Compound  Symmetry  System  Functional  Remark  Result
Hf$_8$C$_4$N$_3$  C2/m  (010) face  RPBE  on the Hf2CN side of (010), O next to Hf, H to C and Hf  activation barrier E$_a$ for H$_2$O(ads) dissociation calculated with the RPBE functional 0.06 eV; RPBE transition-state energy for H$_2$O dissociation -0.332 eV
IrAl3  P63/mmc  (10-10) surface  RPBE  on (10−10), nearest to Al  activation barrier E$_a$ for H$_2$O(ads) dissociation calculated with the RPBE functional 0.29 eV; RPBE transition-state energy for H$_2$O dissociation -0.13 eV
LaB$_2$C  R-3m  (0001) face  RPBE  on the second side of (0001), O next to La, H to B and La  activation barrier E$_a$ for H$_2$O(ads) dissociation calculated with the RPBE functional 0.35 eV; RPBE transition-state energy for H$_2$O dissociation -0.28 eV; DFT-RPBE energy of side-by-side H$_2$O dissociation products -1.90 eV
HfZrC2  R-3m  (10-14) surface  RPBE  on (10−14), O next to Hf, H to C and Hf  activation barrier E$_a$ for H$_2$O(ads) dissociation calculated with the RPBE functional 0.34 eV; RPBE transition-state energy for H$_2$O dissociation -0.026 eV
Ti$_4$In$_2$ON  P-3m1  (10-10) face  RPBE  on (10−10), next to Ti  activation barrier E$_a$ for H$_2$O(ads) dissociation calculated with the RPBE functional 0.42 eV; RPBE transition-state energy for H$_2$O dissociation -0.07 eV; DFT-RPBE energy of side-by-side H$_2$O dissociation products -1.43 eV
BaNb7O9  P4/mmm  (001) surface  RPBE  on the BaO side of (001), O next to Ba, H to Ba and O  activation barrier E$_a$ for H$_2$O(ads) dissociation calculated with the RPBE functional 0.03 eV; RPBE transition-state energy for H$_2$O dissociation -0.54 eV
ScTi$_4$N$_5$  Immm  (010) face  RPBE  on (010), O next to Sc, H to N and Sc  activation barrier E$_a$ for H$_2$O(ads) dissociation calculated with the RPBE functional 0.27 eV; RPBE transition-state energy for H$_2$O dissociation -0.05 eV
TiTaSi  Fmmm  (111) face  RPBE  on (111), O next to Ti, H to Ta and Ti  activation barrier E$_a$ for H$_2$O(ads) dissociation calculated with the RPBE functional 0.31 eV; RPBE transition-state energy for H$_2$O dissociation -0.435 eV; DFT-RPBE energy of side-by-side H$_2$O dissociation products -1.98 eV